Simulation summary

ZrO2:Sc,Cl (P21/c monoclinic) with 3.12% cation-site Sc and 1.56% anion-site Cl, fully relaxed, single Zr31ScO63Cl SQS by r2SCAN+rVV10 (remark: not checked against measurements) → mean optical dielectric constant 4.93